DFT (LDA) gives the (11$\bar{2}$0) surface of MgPb$_{2}$Sn$_{2}$S$_{5}$ (magnesium lead tin sulfide) (R3m) (8.0 Å thick layer) an E$_{vac}$ − E$_{VBM}$ of 4.78 eV.
rev-vdW-DF2 predicts that a two-dimensional structure of YI$_{3}$ (yttrium iodide) (R$\bar{3}$) (number of layers: 2) has an E$_{vac}$ − E$_{VBM}$ of 6.60 eV.
r2SCAN+rVV10 predicts that a neutral manganese vacancy (V$_{\mathrm{Mn}}$) in a sheet of Mn1 Mo1 O6 Te1 (36 atoms/cell) (remark: doubtful) has an E$_{vac}$ − E$_{VBM}$ of 6.38 eV.
HISS predicts that the (11-20) surface of K2AgCoH6 (P-3m1) (11.2 Å film) has an E$_{vac}$ − E$_{VBM}$ of 5.17 eV.